{"compound": "bare cubic TaN(100), distorted", "system": "reaction SiMe3(NMe2) → SiMe3* + NMe2* (SiMe3(NMe2) = (dimethylamino)trimethylsilane), 1.54 nm² cell", "method": "r2SCAN+rVV10", "remark": "the ideal slab's distortion is peculiar to this cell; the saddle may be that of another motion", "d_TS(Si–N) of the bond cleaved in the reaction [Å]": 1.94, "lower bound on the saddle-point imaginary frequency [cm^-1]": 70}